Computed values

The etch step (*O)3SiH + HF(g) + H2O(g) → (*O)3SiF + H2(g) + H2O(g) (HF replacing H, with H2O as the proton's relay) on (101) surface of α-cristobalite SiO$_2$ with a single-silanol density of 4.9 nm⁻² (1.63 nm² supercell) was studied in HSE06-D3(BJ)//r2SCAN+rVV10, where its calculated E$_{gap}$ (thin slab, incl. surface states, before reaction) equals 7.73 eV, its highest occupied orbital energy of the initial slab on the absolute vacuum scale equals -9.00 eV, its position of the slab's lowest empty level prior to reaction, with the vacuum level set to zero equals -1.27 eV, its calculated transition-state bandgap of the thin slab with surface states equals 6.74 eV, its calculated thin-slab band gap including surface states after the reaction step and removal of any gaseous product equals 7.75 eV and its position of the slab's highest occupied electronic level after the step and loss of any gaseous product (vacuum level set to zero) equals -9.15 eV.
Within r2SCAN+rVV10, the reaction BCl3(g) → BCl2* + Cl* (dissociative adsorption; BCl2 goes to the Si rest atom and Cl to the Si adatom) at an adatom and the nearest rest atom (bare Si and bare Si) on clean Si(111)-2×2 with adatoms (1.54 nm² surface cell) (remark: its k-points omit Γ, so the gap may be too wide) is found to have a calculated energy gap of the unreacted thin slab including surface states of 0.78 eV, a calculated transition-state bandgap of the thin slab with surface states included of 0.76 eV and a calculated band gap E$_g$ of the thin slab with its surface states in the product-adsorbed configuration of 0.70 eV.
The etch step F2(g) → F (on a further H) + F (on a further N), with the surface's N-H parted, which frees HF (the first reaction of F2 near the Si-N back bond of (*N)SiF3; once the site has reacted with 2 HF) on amorphous Si$_3$N$_4$ surface with 4.3 F/nm² and 4.3 NH/nm² (at a site with one Si that starts bonded to F at 1.57, F at 1.58, F at 1.58 and N at 1.67 Å, 1.16 nm² cell) was studied in HSE06-D3(BJ)//r2SCAN+rVV10 (remark: its edge-sharing tetrahedra may be unusually reactive; one patch of a glass that a learned potential made; one site of one small amorphous model; the surface is metastable, as it has a lower form), where its calculated energy gap E$_g$ of the thin slab with its surface states after reaction, before product desorption equals 4.41 eV.